First-principles data

| Formula | Case | Functional | Shortest bond length from Zn to the ligand's amine N [Å] | Longest bond length from Zn to the ligand's amine N [Å] | Shortest zinc–water bond length [Å] | Longest Zn–OH2 bond length [Å] |
|---|---|---|---|---|---|---|
| [Zn(C₂H₈N₂)₂(H₂O)₂]²⁺ complex in water | octahedral, singlet, ligand bound by 4 amine N; ligand, in any protonation state: ethylenediamine | B3LYP-D4/C-PCM with no outer waters | 2.137 | 2.166 | 2.286 | 2.291 |